{"formula": "HfScTa4", "sg": "F-43m, no. 216", "xc": "r2SCAN+rVV10+SOC", "density of states within about 0.2 eV of the Fermi energy [states/eV per atom]": 2.098}
{"formula": "Fe3Sn2Pb", "sg": "P-6m2", "xc": "PBEsol", "density of states within about 0.2 eV of the Fermi energy [states/eV per atom]": 0.845, "spin polarisation in the vicinity of the Fermi level [%]": -16.96, "G_Hill [GPa]": 53.16, "Hill-averaged Young's modulus [GPa]": 135.1, "elastic stiffness constant C11 [GPa]": 184.4, "elastic stiffness constant C12 [GPa]": 86.75}
{"formula": "Ti3IrRhIn3", "sg": "P-6, no. 174", "xc": "BEEF-vdW", "remark": "doubtful: the average over energy may be far from the value at the Fermi level itself, and can even change the other way", "density of states within about 0.2 eV of the Fermi energy [states/eV per atom]": 0.556}
{"formula": "ScHfRuFe", "sg": "F-43m", "xc": "AM05", "density of states within about 0.2 eV of the Fermi energy [states/eV per atom]": 0.887, "average band velocity magnitude at EF [10⁵ m/s]": 3.665}
{"formula": "Mo", "sg": "Fddd, no. 70", "xc": "TM", "density of states within about 0.2 eV of the Fermi energy [states/eV per atom]": 0.738, "average band velocity magnitude at EF [10⁵ m/s]": 4.956}
{"formula": "NiCo2Sn2", "sg": "P-6m2, no. 187", "xc": "MS2", "remark": "not the ground state", "density of states within about 0.2 eV of the Fermi energy [states/eV per atom]": 0.557, "spin polarisation in the vicinity of the Fermi level [%]": -30.80, "largest on-site spin moment [Bohr magnetons]": 1.412}
{"formula": "CaLaAuZn", "sg": "F-43m, no. 216", "xc": "AM05", "density of states within about 0.2 eV of the Fermi energy [states/eV per atom]": 0.655, "average band velocity magnitude at EF [10⁵ m/s]": 4.263}
{"formula": "HfZrN", "sg": "Pmn2_1, no. 31", "xc": "HSE12s+SOC", "density of states within about 0.2 eV of the Fermi energy [states/eV per atom]": 0.335}